* Ga4W in Im-3m: r2SCAN ħω_p 1.17 eV, vF,rms 4.76 ×10⁵ m/s, product of resistivity and mean free path 182 ×10⁻¹⁶ Ω m²
* InRhSn in I4/mmm: r2SCAN shear modulus μ 45.4 GPa, E 118 GPa, Poisson's ratio 0.30, density 8.82 g/cm3, inverse volume compressibility 99.1 GPa, elastic anisotropy index Aᵁ 0.08
* NiO8P2V in P21/m: r2SCAN+U shortest P–O bond length 1.48 angstrom, shortest V–O bond length 1.80 angstrom, shortest Ni–O bond length 1.96 angstrom
* Ag3CoTi8 in P4/mmm: r2SCAN spontaneous magnetization 0.033 T, spin polarization of the density of states at the Fermi level 4 %
* Ca5Mg6Sr in Cmmm: r2SCAN average volume of strontium atoms by Bader partitioning 24.4 Å^3, average volume of calcium atoms by Bader partitioning 18.6 Å^3, average volume of magnesium atoms by Bader partitioning 44.9 Å^3
* Ca2Si5Sr2Zn3 in P-6m2: r2SCAN unscreened Drude plasma frequency ħω_p 3.56 eV, smallest principal Drude plasma energy ħω_p 0.22 eV, lowest plasmon energy 13.12 eV, absorptance averaged over the solar spectrum in the opaque limit 53 %, visible transmittance T_vis at a film thickness of 10 nm 29 %, width of the energy range where the principal components of Re ε differ in sign 0.52 eV
* AlCrMoO6 in P42nm: HSE06 calculated Eg 2.3 eV
* AlCu4GaScTi in P4/mmm: r2SCAN modulus of the titanium nuclear quadrupole coupling e²Qq/h 6.56 MHz, maximum titanium nuclear quadrupole resonance (NQR) frequency 1.41 MHz, principal EFG component Vzz at the Cu site -0.55 ×10²¹ V/m², asymmetry parameter η of the Cu EFG tensor 0.66, modulus of the copper nuclear quadrupole coupling e²Qq/h 2.95 MHz, maximum copper nuclear quadrupole resonance (NQR) frequency 1.58 MHz